DFT results

optB88-vdW//rev-vdW-DF2 run on Cl–H bond cleavage in adsorbed HCl on Co(0001), leaving Cl* and H* (remark: the same calculation in rev-vdW-DF2 missed its lab check; the path may rise further; only an estimate, as no saddle converged) finished: ETS − EIS, with the adsorbed reactant as initial state = 0.12 eV, energy of the activated complex relative to the reactant in the gas phase = -0.14 eV
optB88-vdW//rev-vdW-DF2 run on CH3CH2CH2(ads) → CH3CH2CH(ads) + H(ads) on the Ru(10-15) surface (remark: the same calculation in rev-vdW-DF2 missed its lab check) finished: ETS − EIS, with the adsorbed reactant as initial state = 0.47 eV